Calculated properties

cubic La(100) with a pyrite-type PdAs₂(100) overlayer
functional: r²SCAN+rVV10
work of separation: 2.69 J/m²
shortest distance across: 2.72 Å
contact potential: 2.36 eV

NbSi on an a-HfSiO₄ substrate
functional: r2SCAN meta-GGA
remark: a learned potential made the glass; this method failed a lab check: effective work function on HfO₂
effective work function: 4.24 eV

cubic InSb(100) covered by monoclinic Al₂O₃(100)
functional: r²SCAN+rVV10 with HSE06 band edges
valence offset (film less substrate): -4.32 eV
conduction offset (film less substrate): 2.23 eV

Ir1 Zn1 Zr2 [Fm3̄m, #225]
functional: DFT (PBEsol)
shear modulus: 22 GPa
Young's modulus: 64 GPa

WS₂/MoTe₂ van der Waals heterostructure
functional: r²SCAN+rVV10
binding energy: 17.4 meV/Å²
spacing: 3.66 Å
interface dipole: 0.0561 eV

AlₓGa₁₋ₓP (x = 0.75)/AlP heterojunction, strained to Al₀.₇₅Ga₀.₂₅P (001)
functional: HSE06 with spin–orbit coupling
electron barrier from the first layer into the second: -0.148 eV
hole barrier from the first layer into the second: 0.145 eV
calculated first layer's gap: 2.24 eV
calculated second layer's gap: 2.24 eV

Bi(0001) on Mo2N(001) (anti-anatase structure)
functional: r²SCAN+rVV10
work of separation: 1.21 J/m²
contact angle: 0 degrees
spacing: 2.44 Å

tetragonal GeO₂(110) covered by cubic RbAu(110)
functional: r²SCAN+rVV10 with HSE06 band edges
valence offset (film less substrate): 3.84 eV
conduction offset (film less substrate): 0.269 eV

rhombohedral NaInS₂(101̄4) with a hexagonal Si₃N₄(101̄0) overlayer
functional: r²SCAN+rVV10
work of separation: 1.44 J/m²
shortest distance across: 2.10 Å
interface dipole: 0.196 eV

cubic Si(110) covered by rhombohedral RbTbS₂(101̄4), fit 2
functional: r²SCAN+rVV10 with HSE06 band edges
remark: 4f levels left out
valence offset (film less substrate): -1.70 eV
conduction offset (film less substrate): 0.313 eV

cubic SnTe(100) with a cubic CaTe(100) overlayer
functional: r²SCAN+rVV10
work of separation: 0.719 J/m²
shortest distance across: 3.20 Å
interface dipole: -0.535 eV

PtSe₂/CdPSe₃ van der Waals heterostructure
functional: r²SCAN+rVV10
binding energy: 13.6 meV/Å²
spacing: 3.50 Å
interface dipole: 0.103 eV

PtSSe on MoSe2
functional: r²SCAN+rVV10
binding energy: 16.1 meV/Å²
spacing: 3.52 Å
interface dipole: 0.0438 eV

ZnS(001) covered by YSi
functional: r²SCAN with HSE06 band edges
remark: this method failed a lab check: a barrier's change between two contacts on one III–V crystal; this method failed a lab check: a barrier's change between two nitrides or other such compounds on Si or Ge
electron barrier: 1.08 eV
hole barrier: 2.28 eV

monoclinic In₆S₇(100) with a rhombohedral Sb(0001) overlayer
functional: r²SCAN+rVV10
remark: this method failed a lab check: work of separation
work of separation: 0.322 J/m²

fcc Ag(111)/trigonal GaAsO₄(0001), fit 3
functional: r²SCAN+rVV10 with HSE06 band edges
remark: this method failed a lab check: a barrier's change between two metals on one substrate
electron barrier: 1.05 eV
hole barrier: 4.26 eV